Calculated properties

rutile SnO$_{2}$, Al–Sb complex (Al$_{\mathrm{Sn}}$–Sb$_{\mathrm{Sn}}$), charge +1, spin 1/2, about C1 symmetry, nucleus: Sn with 6 O at 2.06 to 2.09 Å, 3.67 Å from the atom with the most spin by DD-PBE0 on HSE06 geometries (remark: the isotropic part lacks core polarization) => a$_{iso}$(¹¹⁹Sn) 21.4 MHz, axial component b of the tin-119 hyperfine tensor (A∥ = A$_{iso}$ + 2b) -0.42 MHz